DFT results

PBEsol on rescaled r2SCAN geometries predicts that a free-standing 1.09 nm thick (110) film of Ir [No. 225] (8 atomic layers, with 9.5 N atoms/nm² adsorbed in an ordered layer on the top face, 300 K, current along [001]) (remark: not checked against measurements) has a width-normalised ballistic conductance for a chemical potential shift of -0.2 eV of 13.2 G₀/nm, a width-normalised ballistic conductance for a chemical potential shift of -0.1 eV of 14.0 G₀/nm, a width-normalised ballistic conductance for a chemical potential shift of +0.1 eV of 14.0 G₀/nm and a width-normalised ballistic conductance for a chemical potential shift of +0.2 eV of 13.5 G₀/nm. RPBE on rescaled r2SCAN geometries gives a free-standing 1.18 nm thick (001) film of NbAs [I41md] (8 atomic layers, unlike faces with the top one Nb-terminated, with 8.3 O atoms/nm² adsorbed in an ordered layer on the top face, 300 K, current along the less conductive in-plane <100> axis) (remark: not checked against measurements) a width-normalised ballistic conductance for a chemical potential shift of -0.2 eV of 6.31 G₀/nm, a width-normalised ballistic conductance for a chemical potential shift of -0.1 eV of 5.70 G₀/nm, a width-normalised ballistic conductance for a chemical potential shift of +0.1 eV of 3.85 G₀/nm and a width-normalised ballistic conductance for a chemical potential shift of +0.2 eV of 3.83 G₀/nm. r²SCAN predicts that a free-standing 0.7 nm thick (10-10) film of Ru [No. 194] (6 atomic layers, both faces Ru-terminated and cut 0.78 Å above the next layer, with 8.7 N atoms/nm² adsorbed in an ordered layer on the top face, 300 K, current along [1-210]) (remark: not checked against measurements; magnetic here, unlike the bulk, perhaps spuriously; functionals differ widely on its moments) has a ballistic conductance per unit width of 11.4 G₀/nm, a specific ballistic conductance Gb/A of 1.26 ×10¹⁵ S/m², an area-normalized ballistic conductance relative to bulk of 0.863, a fraction of bulk conductivity at the same constant scattering time of 0.617, a relative contribution of the majority spin channel to the total ballistic conductance of 52 % and a ballistic conductance relative to the clean film along the same crystal direction of 0.775. PBEsol on rescaled r2SCAN geometries gives a free-standing 0.73 nm thick (111) film of Mo [No. 229] (8 atomic layers, 300 K, current along [10-1]) (remark: not checked against measurements) a ballistic conductance per unit width of 7.10 G₀/nm, a specific ballistic conductance Gb/A of 0.761 ×10¹⁵ S/m², an area-normalized ballistic conductance relative to bulk of 0.617 and a fraction of bulk conductivity at the same constant scattering time of 0.241. RPBE on rescaled r2SCAN geometries predicts that a free-standing 1.33 nm thick (100) film of Rh [No. 225] (7 atomic layers, 300 K, current along [001]) (remark: not checked against measurements) has a width-normalised ballistic conductance for a chemical potential shift of -0.2 eV of 33.2 G₀/nm, a width-normalised ballistic conductance for a chemical potential shift of -0.1 eV of 32.5 G₀/nm, a width-normalised ballistic conductance for a chemical potential shift of +0.1 eV of 32.2 G₀/nm and a width-normalised ballistic conductance for a chemical potential shift of +0.2 eV of 32.6 G₀/nm. r²SCAN gives a free-standing 0.76 nm thick (110) film of Cu [No. 225] (6 atomic layers, with 5.5 N atoms/nm² adsorbed in an ordered layer on the top face, 300 K, current along [001]) (remark: not checked against measurements; the adsorbed layer is unstable against desorbing as molecules) a ballistic conductance per unit width of 4.84 G₀/nm, a specific ballistic conductance Gb/A of 0.494 ×10¹⁵ S/m², an area-normalized ballistic conductance relative to bulk of 0.446, a fraction of bulk conductivity at the same constant scattering time of 0.321 and a ballistic conductance relative to the clean film along the same crystal direction of 0.470. RPBE on rescaled r2SCAN geometries gives a free-standing 3.08 nm thick (100) film of Ag [No. 225] (15 atomic layers, 300 K, current along [011]) (remark: not checked against measurements) a width-normalised ballistic conductance for a chemical potential shift of -0.2 eV of 33.9 G₀/nm, a width-normalised ballistic conductance for a chemical potential shift of -0.1 eV of 34.0 G₀/nm, a width-normalised ballistic conductance for a chemical potential shift of +0.1 eV of 33.9 G₀/nm and a width-normalised ballistic conductance for a chemical potential shift of +0.2 eV of 34.4 G₀/nm. RPBE on rescaled r2SCAN geometries predicts that a free-standing 1.06 nm thick (110) film of IrAl [Pm-3m] (5 atomic layers, with 7.9 O atoms/nm² adsorbed in an ordered layer on the top face, 300 K, current along [001]) (remark: not checked against measurements) has a width-normalised ballistic conductance for a chemical potential shift of -0.2 eV of 9.88 G₀/nm, a width-normalised ballistic conductance for a chemical potential shift of -0.1 eV of 10.0 G₀/nm, a width-normalised ballistic conductance for a chemical potential shift of +0.1 eV of 9.83 G₀/nm and a width-normalised ballistic conductance for a chemical potential shift of +0.2 eV of 9.52 G₀/nm. PBEsol on rescaled r2SCAN geometries gives a free-standing 1.1 nm thick (100) film of cobalt silicide CoSi [No. 198] (20 atomic layers, both faces Co/Si-terminated and cut 0.87 Å above the next Co/Si layer, with 5.2 F atoms/nm² adsorbed in an ordered layer on the top face, 300 K, current along the more conductive in-plane <100> axis) (remark: not checked against measurements; functionals differ widely on its moments) a ballistic conductance per unit width of 3.40 G₀/nm, a specific ballistic conductance Gb/A of 0.240 ×10¹⁵ S/m², an area-normalized ballistic conductance relative to bulk of 3.18, a fraction of bulk conductivity at the same constant scattering time of 2.08 and a ballistic conductance relative to the clean film along the same crystal direction of 0.677. RPBE on rescaled r2SCAN geometries gives a free-standing 0.31 nm thick (111) film of cobalt silicide CoSi2 [No. 225] (3 atomic layers, both faces Si-terminated and cut 0.77 Å above the next Co layer, 300 K, current along [10-1]) (remark: not checked against measurements) a width-normalised ballistic conductance for a chemical potential shift of -0.2 eV of 4.91 G₀/nm, a width-normalised ballistic conductance for a chemical potential shift of -0.1 eV of 4.59 G₀/nm, a width-normalised ballistic conductance for a chemical potential shift of +0.1 eV of 4.03 G₀/nm and a width-normalised ballistic conductance for a chemical potential shift of +0.2 eV of 3.77 G₀/nm. PBEsol + non-self-consistent spin-orbit coupling on rescaled r2SCAN geometries gives a free-standing 0.8 nm thick (0001) film of molybdenum phosphide MoP [No. 187] (5 atomic layers, both faces Mo-terminated, with 5.5 N atoms/nm² adsorbed in an ordered layer on the top face, 300 K, current along [1-100]) (remark: not checked against measurements) a ballistic conductance per unit width of 4.94 G₀/nm, a specific ballistic conductance Gb/A of 0.485 ×10¹⁵ S/m², an area-normalized ballistic conductance relative to bulk of 0.783 and a fraction of bulk conductivity at the same constant scattering time of 0.293. r²SCAN gives a free-standing 3 nm thick (101) film of CuAl2 intermetallic [No. 140] (48 atomic layers, both faces Al-terminated and cut 0.34 Å above the next Cu layer, 300 K, current along [010]) (remark: not checked against measurements) a width-normalised ballistic conductance for a chemical potential shift of -0.2 eV of 22.5 G₀/nm, a width-normalised ballistic conductance for a chemical potential shift of -0.1 eV of 22.8 G₀/nm, a width-normalised ballistic conductance for a chemical potential shift of +0.1 eV of 21.9 G₀/nm and a width-normalised ballistic conductance for a chemical potential shift of +0.2 eV of 22.7 G₀/nm. RPBE on rescaled r2SCAN geometries gives a free-standing 0.68 nm thick (110) film of tungsten silicide WSi2 [No. 139] (3 atomic layers, 300 K, current along [1-10]) (remark: not checked against measurements) a width-normalised ballistic conductance for a chemical potential shift of -0.2 eV of 8.26 G₀/nm, a width-normalised ballistic conductance for a chemical potential shift of -0.1 eV of 8.09 G₀/nm, a width-normalised ballistic conductance for a chemical potential shift of +0.1 eV of 5.08 G₀/nm and a width-normalised ballistic conductance for a chemical potential shift of +0.2 eV of 3.90 G₀/nm. PBEsol on rescaled r2SCAN geometries gives a free-standing 1.15 nm thick (111) film of Al [Fm-3m] (5 atomic layers, with 7.3 N atoms/nm² adsorbed in an ordered layer on the top face, 300 K, current along [10-1]) (remark: not checked against measurements) a ballistic conductance per unit width of 11.3 G₀/nm, a specific ballistic conductance Gb/A of 0.753 ×10¹⁵ S/m², an area-normalized ballistic conductance relative to bulk of 0.517, a fraction of bulk conductivity at the same constant scattering time of 0.286 and a ballistic conductance relative to the clean film along the same crystal direction of 0.549. RPBE on rescaled r2SCAN geometries predicts that a free-standing 1.24 nm thick (111) film of nickel silicide NiSi2 [No. 225] (12 atomic layers, both faces Si-terminated and cut 0.78 Å above the next Ni layer, with 8 F atoms/nm² adsorbed in an ordered layer on the top face, 300 K, current along [10-1]) (remark: not checked against measurements) has a width-normalised ballistic conductance for a chemical potential shift of -0.2 eV of 7.88 G₀/nm, a width-normalised ballistic conductance for a chemical potential shift of -0.1 eV of 7.31 G₀/nm, a width-normalised ballistic conductance for a chemical potential shift of +0.1 eV of 8.37 G₀/nm and a width-normalised ballistic conductance for a chemical potential shift of +0.2 eV of 8.66 G₀/nm. PBEsol + non-self-consistent spin-orbit coupling on rescaled r2SCAN geometries gives a free-standing 0.43 nm thick (0001) film of tantalum nitride TaN [No. 187] (3 atomic layers, both faces Ta-terminated, 300 K, current along [1-100]) (remark: not checked against measurements; functionals differ widely on its moments) a width-normalised ballistic conductance for a chemical potential shift of -0.2 eV of 10.0 G₀/nm, a width-normalised ballistic conductance for a chemical potential shift of -0.1 eV of 9.53 G₀/nm, a width-normalised ballistic conductance for a chemical potential shift of +0.1 eV of 6.52 G₀/nm and a width-normalised ballistic conductance for a chemical potential shift of +0.2 eV of 3.78 G₀/nm. RPBE on rescaled r2SCAN geometries gives a free-standing 0.77 nm thick (100) film of NiSi [Pnma] (12 atomic layers, both faces Si-terminated and cut 0.87 Å above the next Ni layer, with 5.4 N atoms/nm² adsorbed in an ordered layer on the top face, 300 K, current along [001]) (remark: not checked against measurements; partly reconstructed from the ideal cut) a width-normalised ballistic conductance for a chemical potential shift of -0.2 eV of 2.42 G₀/nm, a width-normalised ballistic conductance for a chemical potential shift of -0.1 eV of 2.03 G₀/nm, a width-normalised ballistic conductance for a chemical potential shift of +0.1 eV of 3.19 G₀/nm and a width-normalised ballistic conductance for a chemical potential shift of +0.2 eV of 3.75 G₀/nm. r²SCAN predicts that a free-standing 0.67 nm thick (112) film of tantalum arsenide TaAs [No. 109] (6 atomic layers, unlike faces with the top one Ta-terminated, 300 K, current along [1-10]) (remark: not checked against measurements; magnetic here, unlike the bulk, perhaps spuriously; functionals differ widely on its moments; very sensitive to the Fermi level) has a width-normalised ballistic conductance for a chemical potential shift of -0.2 eV of 2.13 G₀/nm, a width-normalised ballistic conductance for a chemical potential shift of -0.1 eV of 2.17 G₀/nm, a width-normalised ballistic conductance for a chemical potential shift of +0.1 eV of 1.75 G₀/nm and a width-normalised ballistic conductance for a chemical potential shift of +0.2 eV of 2.03 G₀/nm. PBEsol on rescaled r2SCAN geometries predicts that a free-standing 1.89 nm thick (111) film of Al3Sc intermetallic [No. 221] (8 atomic layers, with 3.5 O atoms/nm² adsorbed in an ordered layer on the top face, 300 K, current along [10-1]) (remark: not checked against measurements) has a ballistic conductance per unit width of 7.95 G₀/nm, a specific ballistic conductance Gb/A of 0.327 ×10¹⁵ S/m², an area-normalized ballistic conductance relative to bulk of 0.568, a fraction of bulk conductivity at the same constant scattering time of 0.307 and a ballistic conductance relative to the clean film along the same crystal direction of 0.866. PBEsol on rescaled r2SCAN geometries predicts that a free-standing 1.75 nm thick (110) film of Au [No. 225] (12 atomic layers, 300 K, current along [001]) (remark: not checked against measurements) has a width-normalised ballistic conductance for a chemical potential shift of -0.2 eV of 16.3 G₀/nm, a width-normalised ballistic conductance for a chemical potential shift of -0.1 eV of 16.4 G₀/nm, a width-normalised ballistic conductance for a chemical potential shift of +0.1 eV of 16.8 G₀/nm and a width-normalised ballistic conductance for a chemical potential shift of +0.2 eV of 16.7 G₀/nm. RPBE on rescaled r2SCAN geometries predicts that a free-standing 1.21 nm thick (110) film of NiAl intermetallic [No. 221] (6 atomic layers, with 8.6 O atoms/nm² adsorbed in an ordered layer on the top face, 300 K, current along [1-10]) (remark: not checked against measurements) has a width-normalised ballistic conductance for a chemical potential shift of -0.2 eV of 8.07 G₀/nm, a width-normalised ballistic conductance for a chemical potential shift of -0.1 eV of 7.90 G₀/nm, a width-normalised ballistic conductance for a chemical potential shift of +0.1 eV of 8.26 G₀/nm and a width-normalised ballistic conductance for a chemical potential shift of +0.2 eV of 8.90 G₀/nm. r²SCAN predicts that a free-standing 0.23 nm thick (112) film of Al3Ti intermetallic [No. 139] (D022 structure, 1 atomic layer, 300 K, current along [1-10]) (remark: not checked against measurements; magnetic here, unlike the bulk, perhaps spuriously) has a ballistic conductance per unit width of 2.57 G₀/nm, a specific ballistic conductance Gb/A of 0.872 ×10¹⁵ S/m², an area-normalized ballistic conductance relative to bulk of 1.77, a fraction of bulk conductivity at the same constant scattering time of 1.91 and a relative contribution of the majority spin channel to the total ballistic conductance of 51 %. PBEsol + non-self-consistent spin-orbit coupling on rescaled r2SCAN geometries gives a free-standing 2.41 nm thick (0001) film of tungsten carbide WC [No. 187] (17 atomic layers, both faces W-terminated, 300 K, current along [11-20]) (remark: not checked against measurements) a ballistic conductance per unit width of 10.8 G₀/nm, a specific ballistic conductance Gb/A of 0.347 ×10¹⁵ S/m², an area-normalized ballistic conductance relative to bulk of 1.16 and a fraction of bulk conductivity at the same constant scattering time of 1.14. PBEsol + non-self-consistent spin-orbit coupling on rescaled r2SCAN geometries predicts that a free-standing 0.41 nm thick (110) film of ruthenium silicide RuSi [No. 221] (2 atomic layers, 300 K, current along [1-10]) (remark: not checked against measurements) has a ballistic conductance per unit width of 4.89 G₀/nm, a specific ballistic conductance Gb/A of 0.920 ×10¹⁵ S/m², an area-normalized ballistic conductance relative to bulk of 2.14 and a fraction of bulk conductivity at the same constant scattering time of 1.06.